r2SCAN gives NbRu₃Ta₂ (011) (Pmma, no. 51) a work function of 4.0 eV.

r2SCAN predicts that LiPt₃Sc₄ (114) (I4/mmm, no. 139) has a work function of 3.7 eV.

r2SCAN predicts that LaNiSb (10-13) (P6₃/mmc, no. 194) (spin-unpolarized) has a work function of 2.7 eV.

r2SCAN gives Ir₃Ti₄W (116) (I4/mmm, no. 139) a work function of 4.2 eV.